Ba3Fe2IrO9 [P63mc] by r2SCAN+U -> Fe-site μ_spin magnitude (incl. SOC) 3.80 Bohr magnetons, Ir-site μ_spin magnitude (incl. SOC) 1.06 Bohr magnetons, total spin moment (SOC included) 2.84 μB per formula unit
As₂GeO₄ [P2₁/c, No. 14] by r2SCAN -> average electron effective mass 1.20 m₀
Ru₅Si₄Zn [P4/mmm, No. 123] by r2SCAN -> DOS at the Fermi level 0.31 per eV per atom
OP₂S₃Sc₆ [C2/m, No. 12] by HSE06 -> calculated energy gap 0.00 eV
Y6GaS5 [C2/m] by r2SCAN -> interband imaginary permittivity ε″ at 3 eV 5.6, interband imaginary permittivity ε″ at 5 eV 4.9
Na₃Nd₂SbSe₆ [C2/m, No. 12] by r2SCAN+rVV10 -> d_NN(Sb–Se) 2.88 angstrom, d_NN(Nd–Se) 2.95 angstrom, d_NN(Na–Se) 2.99 angstrom
CNa₂NiO₇S [P2₁/m, No. 11] by r2SCAN+U -> occupation n_2p per O atom 4.9, occupied O 2p band centre relative to the VBM -3.86 eV
H₃ISr₂ [P3̄m1, No. 164] by r2SCAN -> m_h* (ab plane) 0.28 m₀, c-axis hole mass m_h,c 5.9 m₀
La₂O₅RaZn [I4/mcm, No. 140] by r2SCAN shifted to the HSE06 gap -> n_∞ 2.04, high-frequency relative permittivity 4.16, refractive index at 589 nm 2.08, double refraction at long wavelengths 0.018, double refraction for 589 nm light 0.020, Abbe value 38
LaMg₉Pd₃ [C2/m, No. 12] by r2SCAN -> plasma frequency 3.63 eV, √⟨v_F²⟩ 4.55 ×10⁵ m/s, resistivity–mean free path product (ρλ) 18.8 ×10⁻¹⁶ Ω m², ħω_p,min 3.38 eV, largest principal plasma frequency 4.05 eV, resistivity–mean free path product along the best axis 16.3 ×10⁻¹⁶ Ω m²
TiZr [Pmma, No. 51] by r2SCAN -> average volume per atom 20.4 Å³ per atom
Ba2RhO4 [I41/acd] by r2SCAN (remark: metallic, and in good metals electrons carry most of the heat) -> ratio of bulk to shear moduli (K/G) 2.35, v_l 5.16 km/s, shear sound velocity 2.69 km/s, Debye sound velocity v_D 3.01 km/s, T_D 361 K, minimum lattice contribution to the thermal conductivity 0.95 W m-1 K-1
Mg6Au5As [Immm] by r2SCAN -> DOS at the Fermi level 0.32 per eV per atom
Sc5HfN4 [C2/m] by r2SCAN -> C46 0.9 GPa
CrNi₃S₂Se₂ [Cmm2, No. 35] by r2SCAN (remark: metallic, and in good metals electrons carry most of the heat) -> ratio of bulk to shear moduli (K/G) 2.32, v_l 3.92 km/s, shear sound velocity 2.05 km/s, Debye sound velocity v_D 2.30 km/s, T_D 259 K, minimum lattice contribution to the thermal conductivity 0.64 W m-1 K-1
Cu₂InS₄Zn [I4̄2m, No. 121] by r2SCAN -> modulus of elasticity in shear 26.5 GPa, modulus of elasticity 71.4 GPa, Poisson's ratio 0.35, D_calc 4.57 g/cm3, incompressibility K 77.8 GPa, A_U 1.1